DFT results

orthorhombic-phase (100) Hf₀.₅Zr₀.₅O₂ on top of a-SiO₂, Zr atom (bonded to 1 H at 2.00 Å and 6 O at 2.05 to 2.21 Å; bonded to the added H; 1.6 Å into the orthorhombic Hf0.5Zr0.5O2 from the interface) at an O vacancy with added H (charge +1; 0.8 Å into the orthorhombic Hf0.5Zr0.5O2 from the interface) in a stack by HSE06 (remark: one small model of the interface; the alloy is an ordered stand-in) -> q_Zr (IAO, ground state) 1.55 e